Calculated properties

We ran PBEsol on Cs3 H1 O4 Se1 in No. 215 and found that its static dielectric constant is 7.3.

We ran r2SCAN+D3(BJ) on Ba1 Na2 O4 Sn1 in No. 121 and found that its static dielectric constant is 11.7.

When Ca4S3Se in P4/mmm (at 0.5 GPa) is calculated with PBEsol, the static dielectric constant is 11.8.

We ran PBEsol on AgAlSnS4 in I-4 (+1.6% biaxial strain in the (001) plane, other dimensions held) and found that its static dielectric constant is 9.5.

We ran PBEsol on tI16-B₂CO (at 2.5 GPa) and found that its static dielectric constant is 11.7.

We ran PBEsol on Al1 Bi1 Mg2 O6 in No. 146 and found that its static dielectric constant is 12.8.

We ran PBEsol on Ba1 Cu2 O3 Se1 Ti1 in No. 1 and found that its static dielectric constant is 12.4.

We ran r2SCAN on Al1 Sb1 Te1 Zn1 in No. 160 (+2% uniaxial strain along [1-100]) and found that its static dielectric constant is 11.3.